1. a-Si3N4 with 4.3 NH2/nm² and 4.3 NH/nm², tetrakis(dimethylamido)hafnium adsorbed on a full inhibitor layer of acetic acid (bound by AcOH + NH2* → C2H3O2* + NH3; 4.3 per nm²), less one molecule per cell,, 1.16 nm² supercell: transition-state theory on HSE06-D3(BJ)//r2SCAN+rVV10 (remark: not checked against measurements; one patch of a glass that a learned potential made; the slab has a lower form; with estimated vibrations) Arrhenius E_a for molecular desorption at 250 °C 1.03 eV, log10 k_des (k_des in s⁻¹) for desorption of the intact molecule at 150 °C 9.6, log10 k_des (k_des in s⁻¹) for desorption of the intact molecule at 250 °C 11.9
2. In2O3:F (Ia-3, 4.17% of O sites, [F] = 1.9×10²¹ cm⁻³), periodically repeated neutral dopants, lattice constants fixed at the undoped r2SCAN values: r²SCAN (remark: not checked against measurements) mean linear strain ε_lin if the fixed-cell constraint were released 0.430 %, Δa/a per unit doping concentration 2.25 Å³, calculated change in E_g due only to the lattice strain from the dopants -0.073 eV